Computed values

[rev-vdW-DF2] AlH2(CH3) adsorbed on the Al-terminated Ni2Al3(10-11) surface: shortest bond from adsorbate Al to surface Al = 2.68 angstrom, nearest surface Al distance from adsorbate H = 1.67 angstrom, d_Al–C of the adsorbed species = 1.97 angstrom, d_C–H of the adsorbed species = 1.10 angstrom, d_Al–H of the adsorbed species = 1.96 angstrom
[rev-vdW-DF2] Al(N(CH3)2)2Cl adsorbed on Al-terminated D023-ZrAl3(110): shortest bond from adsorbate Al to surface Al = 2.82 angstrom, nearest surface Zr distance from adsorbate Al = 2.96 angstrom, nearest surface Al distance from adsorbate N = 2.02 angstrom, longest aluminum-nitrogen bond length in the adsorbate = 2.02 angstrom, longest carbon-nitrogen bond length in the adsorbate = 1.49 angstrom, d_Al–Cl of the adsorbed species = 2.20 angstrom
[rev-vdW-DF2] Al(CH2CHCH2)(C2H5) adsorbed on the Al-terminated NiAl(100) surface (remark: some starts fell apart, so it may be short-lived): shortest bond from adsorbate Al to surface Al = 2.72 angstrom, nearest surface Al distance from adsorbate C = 2.03 angstrom, longest aluminum-carbon bond length in the adsorbate = 2.44 angstrom, longest C-C bond length in the adsorbate = 1.55 angstrom
[rev-vdW-DF2] AlH(CH3)* on Al/Sc-terminated Al3Sc(111) precovered with 8.6 Br*/nm², 1.16 nm² cell (remark: an adsorbed state may be short-lived): shortest bond from adsorbate Al to surface Al = 2.83 angstrom, nearest surface Sc distance from adsorbate Al = 2.86 angstrom, nearest surface Sc distance from adsorbate H = 1.96 angstrom, d_Al–C of the adsorbed species = 1.96 angstrom, d_C–H of the adsorbed species = 1.10 angstrom, d_Al–H of the adsorbed species = 1.75 angstrom